Calculated properties

[DD-RSH-CAM] ordered Mg0.25Zn0.75Se (space group P-43m), point defect Ag_Mg, alloy with ordered site occupancies: nearest-neighbour Ag–Se distance, charge state +1 = 2.53 Å, off-center displacement of Ag (charge state +1) = 0.15 Å, nearest-neighbour Ag–Se distance, charge state 0 = 2.57 Å, off-center displacement of Ag (charge state 0) = 0.02 Å